crystal & system & functional & lattice constant a [Å] & unit-cell parameter b [Å] & average distance from each atom to its closest neighbor [Å] & vertical distance between the top and bottom atoms [Å] \\
\hline
Al1 Ni1 & (110) film, ~12 Å thick & DFT (PBEsol) & 2.862 & 4.047 & 2.448 & 10.29 \\